DFT results

According to r2SCAN+rVV10, a free-standing (001) slab of monoclinic (P21/c) HfO<sub>2</sub> with 6 cation layers (2×1 cell, bare, doped with 1 Ti for Hf per 53 Å² cell, dopants in the second cation layer) (remark: not checked against measurements) has a mean effective coordination number (ECoN) of Ti of 5.0, an average Ti bond length of 1.942 angstrom, an average Bader charge on the titanium atoms of 2.33 e and an average change in bond vectors far from the dopants of 0.01 angstrom.
At the r2SCAN+rVV10 level, a free-standing (001) film of 6 cation layers cut from polar orthorhombic (Pca21) ZrO2 (polar axis c, 1×2 cell, with 2 × (OH⁻ added on the positive face and H⁺ added on the negative face), doped with 1 Ti for Zr per 53 Å² cell, dopants in the outermost cation layer at the polarization's negative face) (remark: not checked against measurements) shows a mean effective coordination number (ECoN) of Ti of 4.5, an average Ti bond length of 1.893 angstrom, an average Bader charge on the titanium atoms of 2.27 e and an average change in bond vectors far from the dopants of 0.00 angstrom.